DFT results

DFT (r2SCAN) gives cubic ZrPdPtIn (space group F-43m, no. 216) a ⟨V_Bader⟩(Zr) of 13.2 Å³, a ⟨V_Bader⟩(Pd) of 19.1 Å³, a ⟨V_Bader⟩(Pt) of 22.9 Å³ and a ⟨V_Bader⟩(In) of 16.4 Å³.

DFT (r2SCAN) predicts that monoclinic Ba5Ag2Au (space group C2/c, no. 15) has a ⟨V_Bader⟩(Ba) of 39.5 Å³, a ⟨V_Bader⟩(Ag) of 54.0 Å³ and a ⟨V_Bader⟩(Au) of 46.5 Å³.